DFT results

bare Rh(111), surface Rh atom (bonded to 9 Rh, and to C and Co of the adsorbate; 0.1 Å above the adsorbate-free surface's top heavy atom) beside the adsorbed product of the step CoCp(CO)2 → Co(C5H5)(CO)* + CO*, coverage 1.01 per nm² by PBEsol ΔSCF on r²SCAN+rVV10 geometries (remark: its lab check passed, but had no case like this; the product may have lower forms) -> BE(Rh 3d5/2) relative to the Fermi edge with single-line experimental calibration 307.02 eV, rhodium 3d5/2 core-electron binding energy shift (ΔCEBE) from the same level in the substrate -0.20 eV